- Rh in #213: DFT-r2SCAN heat of formation 0.19 eV/atom